Calculated properties

Within r2SCAN+rVV10 with HSE06 band edges, Im-3m Mo(111) on P-3m1 Ge2Sb2Te5(0001) (remark: this method failed a lab check: a barrier's change between two metals on one substrate) is found to have an electron Schottky barrier of -0.219 eV and a hole Schottky barrier of 0.552 eV.
a CoB(110) contact to orthorhombic SrZrO<sub>3</sub>(010) was studied in r2SCAN+rVV10 with HSE06 band edges (remark: this method failed a lab check: a barrier's change between two metals on one substrate), where its electron Schottky barrier equals 1.82 eV and its hole Schottky barrier equals 3.48 eV.
a Nb<sub>3</sub>Au(111) contact to Ba<sub>2</sub>Bi<sub>2</sub>O<sub>5</sub>(100) was studied in r2SCAN+rVV10 with HSE06 band edges (remark: this method failed a lab check: a barrier's change between two metals on one substrate), where its electron Schottky barrier equals 0.728 eV and its hole Schottky barrier equals 2.00 eV.
an Au(111) contact to CsS(011) was studied in r2SCAN+rVV10 with HSE06 band edges (remark: this method failed a lab check: a barrier's change between two metals on one substrate), where its electron Schottky barrier equals 2.26 eV and its hole Schottky barrier equals 0.441 eV.
Im-3m Ta(110) on P212121 BeO2H2(101), fit 2 was studied in r2SCAN+rVV10 with HSE06 band edges (remark: this method failed a lab check: a barrier's change between two metals on one substrate), where its electron Schottky barrier equals 2.53 eV and its hole Schottky barrier equals 5.07 eV.
Within r2SCAN+rVV10 with HSE06 band edges, a ZrSi<sub>2</sub>(001) contact to CaP(10-10) (remark: this method failed a lab check: a barrier's change between two metals on one substrate) is found to have an electron Schottky barrier of 0.229 eV and a hole Schottky barrier of 0.797 eV.
Within r2SCAN+rVV10 with HSE06 band edges, 1L-Sb<sub>2</sub>Te<sub>3</sub> on a Ni(111) electrode (remark: this method failed a lab check: a barrier's change between two contacts, against spectra) is found to have an electron Schottky barrier of -0.232 eV and a hole Schottky barrier of 0.966 eV.
a Sb<sub>2</sub>Te(0001) contact to Ga<sub>2</sub>AsP(001) [zincblende (100)], lattice match 4 was studied in r2SCAN+rVV10 with HSE06 band edges (remark: this method failed a lab check: a barrier's change between two metals on one substrate), where its electron Schottky barrier equals 1.52 eV and its hole Schottky barrier equals 0.241 eV.
In the lab, CoAl on GaAs shows a Schottky barrier for electrons of 0.76 eV (n-type). Within r2SCAN with HSE06 band edges, a film of CoAl on GaAs(001) (remark: this method failed a lab check: a barrier's change between two contacts on one III–V crystal; this method failed a lab check: a barrier's change between two nitrides or other such compounds on Si or Ge) is found to have an electron Schottky barrier of 0.625 eV and a hole Schottky barrier of 0.601 eV.
a-Hf<sub>0.8</sub>Y<sub>0.2</sub>O<sub>1.63</sub>N<sub>0.18</sub> on top of GaN was studied in r2SCAN with hybrid band edges (remark: a learned potential made the glass; this method failed a lab check: barrier for electrons), where its conduction band offset (Hf<sub>0.8</sub>Y<sub>0.2</sub>O<sub>1.63</sub>N<sub>0.18</sub> relative to GaN) equals 1.57 eV.
Within r2SCAN+rVV10 with HSE06 band edges, CaO(001) (rock salt structure) with a Pb(001) overlayer is found to have an electron Schottky barrier of 3.00 eV.
Within r2SCAN+rVV10 with HSE06 band edges, ZnO(10−10) (wurtzite structure) with a Cr(110) overlayer is found to have an electron Schottky barrier of -0.211 eV.